Simulation summary

asymmetric 38.8° grain boundary (-8 -11 10)/(16 -5 -2) (Σ95) in L12 Al3Sc | r²SCAN | area-normalized excess volume 0.47 angstrom | shortest Al–Al interatomic distance 2.55 angstrom | closest Al-Sc approach 2.68 angstrom | shortest Sc–Sc interatomic distance 3.08 angstrom
asymmetric 44.4° grain boundary (1 -11 5)/(-1 -1 1) (Σ21) in fcc Ir | r²SCAN | area-normalized excess volume 0.34 angstrom | shortest Ir–Ir interatomic distance 2.46 angstrom